First-principles data

PBEsol+D3(BJ) gives Cd$_{3}$Hg$_{2}$Se$_{5}$ (space group No. 160) ((10$\bar{1}$0) biaxial strain, ε = +1%) a ΔE vs. the undeformed cell of 1.121 meV/atom and an average in-plane stress (σ$_{xx}$ + σ$_{yy}$)/2 (tensile > 0) of 0.613 GPa.
DFT-HSE06 gives MgY$_{3}$O (space group No. 221) (remark: doubtful) an electronic DOS in a window of about ±0.2 eV centered on the Fermi energy of 0.351 states/eV per atom.
DFT-PBEsol predicts that Nb$_{4}$Ti$_{3}$Mo$_{2}$ (space group No. 164) (at the lattice parameters of Nb$_{4}$W$_{3}$Mo$_{2}$) (remark: doubtful) has a resistivity ρ at 300 K of 56.6 micro-ohm cm.
PET-OMat-S (machine-learned potential) predicts that Y$_{2}$Co$_{3}$Al (space group No. 166) has a maximum zone-centre vibrational frequency of the computational cell of 356.4 cm-1.
DFT-PBEsol predicts that BeCdSe$_{2}$ (space group No. 26) (remark: without LO-TO splitting) has a highest Γ-point phonon frequency of 519 cm-1.
DFT-r2SCAN predicts that Ge$_{5}$C (space group No. 156) (remark: doubtful) has a resistivity ρ at 300 K of 65.8 micro-ohm cm.
DFT-r2SCAN gives MgAu$_{2}$ZnSn (space group No. 156) a ΔH$_{f}$ of -0.29 eV/atom.
DFT-r2SCAN predicts that CaCu$_{2}$Se$_{2}$ (space group No. 164) has a lowest zone-center optical phonon frequency (negative if imaginary) of 50.23 cm-1.
DFT-HSE06 gives La$_{2}$Se$_{3}$ (space group No. 167) a computed smallest valence-to-conduction band gap at the same k-point of 3.209 eV. As measured, La2Se3 (I-43d) has a band gap of 2.3 eV.
DFT-PBEsol predicts that Cd5HgSe3Te3 (space group P3m1) (remark: doubtful) has a lattice thermal conductivity perpendicular to the c axis at 300 K of 2.007 W/m·K.
DFT-HSE06 gives Ti6N (space group P-31m) an electronic DOS in a window of about ±0.2 eV centered on the Fermi energy of 0.438 states/eV per atom.
LAK predicts that In$_{3}$Te (space group No. 166) has a ΔH$_{f}$ of -0.19 eV/atom.
r²SCAN+rVV10 predicts that PbFe$_{2}$I$_{6}$ (space group No. 12) has a crystallographic density D$_{x}$ of 5.588 g/cm³, a mean NN distance of 2.858 angstrom, a cell length a of 17.75 angstrom, a cell length b of 4.205 angstrom, a length of lattice vector c of 8.807 angstrom and a β (conventional cell) of 102.5 °.
DFT-HSE06 gives MnPd$_{7}$ (space group No. 225) (remark: not the ground state) an electronic DOS in a window of about ±0.2 eV centered on the Fermi energy of 0.546 states/eV per atom, a VRH shear modulus G of 54.94 GPa, a polycrystalline Young's modulus (Hill) of 148.2 GPa, a C11 of 209.8 GPa, a C12 of 140.7 GPa and a C44 of 74.99 GPa.
DFT-PBEsol predicts that HfIrAuSn (space group No. 119) has an electronic DOS in a window of about ±0.2 eV centered on the Fermi energy of 0.364 states/eV per atom and an average band velocity magnitude at E$_{F}$ of 3.033 10⁵ m/s.
MACE-MPA-0 (machine-learned potential) predicts that MnPtNi$_{2}$N (space group No. 123) has a K$_{0}$ of 201 GPa.